Calculated properties

compound & symmetry & case & functional & remark & energy relative to the P1 ordering with 67% unlike pairs [meV/atom] \\
\hline
BeCu2SiTeSe3 & P1 & P1 order with 50% unlike pairs & DFT-r2SCAN & doubtful: it includes the strain energy of another functional's geometry & 113.5 \\
Zr$_2$HfS$_5$Te & P1, no. 1 & P1 order with 44% unlike pairs & rev-vdW-DF2 & - & -0.036 \\